Compound, Symmetry, Case, Functional, Result
PbCl2-type barium chloride, -, "biaxial ε_∥ = +1.5%, (100) plane", PBEsol, maximum first-shell Ba–neighbour separation r_max 3.595 angstrom; perpendicular strain ε_⊥ along the (100) normal -1.435 %
Ga2S3 (gallium(III) sulfide), R-3c, at the lattice parameters of In2S3, PBEsol, average nearest-neighbor distance 2.604 angstrom; mean distance between the gallium site and the 6 closest atoms 2.609 angstrom